Computed values

When the reaction Al(CH3)2* + F* + CH4(g) → Al(CH3)3* + HF(g) at a top Al atom (originally bonded to 4 F and 2 O) on amorphous AlOF model (in a rebuilt form of the surface, 1.39 nm² cell) is calculated with RPBE//r²SCAN+rVV10 (remark: not checked against measurements; a state may be metastable; one site of one small amorphous model), the reaction energy ΔE for taking up the ligand is 2.46 eV. When the reaction Al(acnac)* + Hacnac(g) → Al(acnac)2* + H* (on O) (acnac = 4-iminopent-2-en-2-olate) at a top Al atom (originally bonded to 3 O) on bare amorphous Al₂O₃ surface (1.11 nm² cell) is calculated with r²SCAN+rVV10 (remark: not checked against measurements; a state may be metastable; crowded by its periodic images; one patch of a glass that a learned potential made), the reaction energy ΔE for taking up the ligand is -2.13 eV. We ran HSE06-D3(BJ)//r²SCAN+rVV10 on the reaction Y* + F* + Ga(NMe2)3(g) → Y(NMe2)* + GaF(NMe2)2(g) at a top Y atom (originally bonded to 8 F) on YF₃ (010) surface (1.66 nm² cell) (remark: not checked against measurements) and found that its reaction energy ΔE for taking up the ligand is 0.67 eV. When the reaction Al* + pyridine(g) → Al(py)* (py = pyridine) at a top Al atom (originally bonded to 5 F) on α-AlF3(01-12) at its fivefold site (1.92 nm² cell) is calculated with RPBE//r²SCAN+rVV10 (remark: not checked against measurements), the reaction energy ΔE for taking up the ligand is -1.04 eV. When the reaction Hf(OCH3)2* + F* + Si(CH3)3(OCH3)(g) → Hf(OCH3)3* + SiF(CH3)3(g) at a top Hf atom (originally bonded to already come out onto the surface, 6.3 Å from its site, and has 6 F) on fluorinated monoclinic HfO₂(1̄11) surface at a F coverage of 18.3 nm⁻² (in a rebuilt form of the surface, 1.31 nm² cell) is calculated with RPBE//r²SCAN+rVV10 (remark: not checked against measurements; includes a rearrangement of the surface; the surface has many rebuilt forms, and lower ones may exist; the surface is metastable, as it has a lower form), the reaction energy ΔE for taking up the ligand is -0.18 eV. When the reaction InH* + F* + SiH4(g) → InH2* + SiH3F(g) at a top In atom (originally bonded to 6 F) on InF₃ (011̄2) surface (1.17 nm² cell) is calculated with rev-vdW-DF2//r²SCAN+rVV10 (remark: not checked against measurements; a state may be metastable), the reaction energy ΔE for taking up the ligand is -0.41 eV. When the reaction Hf(C2H5)2* + F* + Zn(C2H5)2(g) → Hf(C2H5)3* + ZnF(C2H5)(g) at a top Hf atom (originally bonded to 5 F and 1 O) on a-HfO₂ with 6.7 F/nm² (1.19 nm² cell) is calculated with rev-vdW-DF2//r²SCAN+rVV10 (remark: not checked against measurements; a state may be metastable; one patch of a glass that a learned potential made; the surface is metastable, as it has a lower form), the reaction energy ΔE for taking up the ligand is 1.51 eV. When the reaction Sr(acac)* + F* + Hacac(g) → Sr(acac)2* + HF(g) at a top Sr atom (originally bonded to 7 F) on SrF₂ (111) surface (1.29 nm² cell) is calculated with r²SCAN+rVV10 (remark: not checked against measurements; crowded by its periodic images), the reaction energy ΔE for taking up the ligand is 0.20 eV. We ran RPBE//r²SCAN+rVV10 on the reaction Cu* + Cl* + HCOOH(g) → Cu(HCOO)* + HCl(g) at a top Cu atom (originally bonded to 4 Cl) on CuCl2(001) (1.67 nm² cell) (remark: not checked against measurements; a lower magnetic state may exist; its electronic state is in doubt) and found that its reaction energy ΔE for taking up the ligand is 0.75 eV. We ran HSE06-D3(BJ)//r²SCAN+rVV10 on the reaction Ni* + Cl* + H(Me2amd)(g) → Ni(Me2amd)* + HCl(g) (Me2amd = N,N'-dimethylacetamidinate) at a top Ni atom (originally bonded to 5 Cl) on NiCl₂ (101̄4) surface (1.44 nm² cell) (remark: not checked against measurements) and found that its reaction energy ΔE for taking up the ligand is 0.15 eV. When the reaction Ga* + F* + Al(CH3)3(g) → Ga(CH3)* + AlF(CH3)2(g) at a top Ga atom (originally bonded to 6 F) on GaF₃ (011̄2) facet at its site of sixfold coordination (2.01 nm² cell) is calculated with RPBE//r²SCAN+rVV10 (remark: not checked against measurements; a state may be metastable), the reaction energy ΔE for taking up the ligand is -1.27 eV. We ran rev-vdW-DF2//r²SCAN+rVV10 on the reaction Ga* + F* + H(Me2amd)(g) → Ga(Me2amd)* + HF(g) (Me2amd = N,N'-dimethylacetamidinate) at a top Ga atom (originally bonded to 3 F and 2 O) on fluorinated β-Ga2O3(010), with 11.6 F per nm² (1.37 nm² cell) (remark: not checked against measurements; the surface is metastable, as it has a lower form) and found that its reaction energy ΔE for taking up the ligand is -1.26 eV. We ran r²SCAN+rVV10 on the reaction ZrCl3* + F* + SiCl4(g) → ZrCl4* + SiFCl3(g) at the added Zr atom (originally bonded to 6 F) on β-phase ZrF₄(100) with a single added ZrF₄ unit (1.54 nm² cell) (remark: not checked against measurements; a state may be metastable) and found that its reaction energy ΔE for taking up the ligand is -0.02 eV. When the reaction Zn* + F* + Hacac(g) → Zn(acac)* + HF(g) at a top Zn atom (originally bonded to 4 F and 1 O) on fluorinated (101̄0) facet of wurtzite-phase ZnO carrying 11.9 F per square nanometre (1.34 nm² cell) is calculated with HSE06-D3(BJ)//r²SCAN+rVV10 (remark: not checked against measurements; the surface is metastable, as it has a lower form), the reaction energy ΔE for taking up the ligand is -0.62 eV. When the reaction Co* + Cl* + CH3OH(g) → Co(OCH3)* + HCl(g) at a top Co atom (originally bonded to 5 Cl) on CoCl2(10-14) (1.49 nm² cell) is calculated with r²SCAN+rVV10 (remark: not checked against measurements), the reaction energy ΔE for taking up the ligand is 0.41 eV. We ran rev-vdW-DF2//r²SCAN+rVV10 on the reaction Cr(hfac)* + Hhfac(g) → Cr(hfac)2* + H* (on O) at a top Cr atom (originally bonded to 5 O) on bare Cr2O3(01-12) (1.32 nm² cell) (remark: not checked against measurements; a state may be metastable; crowded by its periodic images) and found that its reaction energy ΔE for taking up the ligand is -1.74 eV.